With r2SCAN, we obtain for Ta$_{2}$LaNaO$_{7}$ [I$\bar{4}$m2] an electronic dielectric constant of 3.76, a minimum optical phonon frequency at q = 0 of 67 cm-1, a maximum phonon frequency ω$_{max}$ at Γ (with NAC) of 935 cm-1 and a mean polar phonon frequency of 89 cm-1.
With r2SCAN, we obtain for NaLiZnS2 [P3m1] an electronic dielectric constant of 4.34, a minimum optical phonon frequency at q = 0 of 109 cm-1 and a maximum phonon frequency ω$_{max}$ at Γ (with NAC) of 473 cm-1.
Calculations on ZrPdSe$_{2}$ [P3m1] with r2SCAN yield an electronic dielectric constant of 20.30, a minimum optical phonon frequency at q = 0 of 90 cm-1, a maximum phonon frequency ω$_{max}$ at Γ (with NAC) of 226 cm-1, an average Born effective charge of Pd of -0.70 e and a maximum principal refractive index n$_{max}$ of 4.86.
Calculations on M-yttrium orthotantalate [C2/c] with r2SCAN yield an electronic dielectric constant of 4.31.
Calculations on PbGeBr$_{2}$Cl$_{2}$ [Pm] with r2SCAN yield an electronic dielectric constant of 4.46.
Calculations on InCdLiS$_{2}$ [R3m] with r2SCAN yield an electronic dielectric constant of 6.25, a lowest optical phonon frequency of 42 cm-1, a maximum phonon frequency ω$_{max}$ at Γ (with NAC) of 344 cm-1 and a frequency ω for in-phase motion of lithium and its periodic copies of 230 cm-1.
With r2SCAN, we obtain for Pb$_{2}$KSbTe$_{4}$ [R$\bar{3}$m] an electronic dielectric constant of 15.85.
With r2SCAN, we obtain for Ga$_{3}$Ba$_{3}$SbSi$_{2}$O$_{14}$ [P321] an electronic dielectric constant of 3.21, a minimum optical phonon frequency at q = 0 of 80 cm-1, a maximum phonon frequency ω$_{max}$ at Γ (with NAC) of 1026 cm-1 and a mean polar phonon frequency of 130 cm-1.
Calculations on ZrTeS2 [P21/m] with r2SCAN yield an electronic dielectric constant of 14.14.
With HSE06, we obtain for fergusonite yttrium orthoniobate [C2/c] an electronic dielectric constant of 4.22, a minimum optical phonon frequency at q = 0 of 133 cm-1 and a maximum phonon frequency ω$_{max}$ at Γ (with NAC) of 863 cm-1.
Calculations on CaCs$_{2}$Cl$_{4}$ [I4/mmm] with r2SCAN yield an electronic dielectric constant of 2.51.
Calculations on La3Cu3P4 [I-43d] with r2SCAN yield an electronic dielectric constant of 16.14, a minimum optical phonon frequency at q = 0 of 61 cm-1 and a maximum phonon frequency ω$_{max}$ at Γ (with NAC) of 266 cm-1.
With r2SCAN, we obtain for BiTlNa$_{2}$Se$_{4}$ [R$\bar{3}$m] an electronic dielectric constant of 9.24, a lowest optical phonon frequency of 31 cm-1, a maximum phonon frequency ω$_{max}$ at Γ (with NAC) of 198 cm-1, an average Born effective charge of Tl of 3.70 e and a maximum principal refractive index n$_{max}$ of 3.25.
With HSE06, we obtain for matlockite-type bismuth(III) oxychloride an electronic dielectric constant of 4.91, a minimum optical phonon frequency at q = 0 of 62 cm-1 and a maximum phonon frequency ω$_{max}$ at Γ (with NAC) of 554 cm-1.
With r2SCAN, we obtain for Ni$_{3}$K$_{2}$Te$_{4}$ [Fmmm] an electronic dielectric constant of 9.97.
Calculations on fischesserite AuAg$_{3}$Se$_{2}$ with r2SCAN yield an electronic dielectric constant of 13.34.